Simulation summary

Compound & System & Functional & Remark & Rh 3d5/2 binding energy (referenced to the Fermi level, calibrated to one measured line) [eV] & Rh 3d5/2 CLS relative to the substrate component [eV] \\
\hline
bare Rh(111) & surface Rh atom (bonded to 9 Rh, and to P of the adsorbate; 0.2 Å above the adsorbate-free surface's top heavy atom) beside intact adsorbed PH3, coverage 1.01 per nm² & RPBE ΔSCF on r2SCAN+rVV10 geometries & its lab check passed, but had no case like this; at best metastable, as a reacted form is lower & 307.27 & 0.05 \\